| Compound | Symmetry | System | Theory | Remark | Result |
|---|---|---|---|---|---|
| Cu₂MoCl₆ | R-3, rhombohedral | freestanding sheet, layer count 1 | HSE06+D3(BJ) | - | ionization potential 6.85 eV |
| Ag₂Cu₄Al | R3m, rhombohedral | - | DFT (PBEsol) | without LO-TO splitting | top optical phonon 298 cm⁻¹ |